First-principles data

Mg5CdS6 (space group C2/m), In on Cd's site, in the growth that favours it most
functional: r2SCAN with HSE06 band edges
formation energy E<sub>f</sub> of the defect with charge +1 for a Fermi level at the top of the valence band: -1.75 eV
formation energy E<sub>f</sub> of the defect with charge -1 for a Fermi level at the top of the valence band: 3.47 eV

Ba8PtAu2 (space group C2/m), (110) surface, ending in Ba over Ba and Au
functional: r2SCAN meta-GGA
surface energy σ: 0.39 J/m^2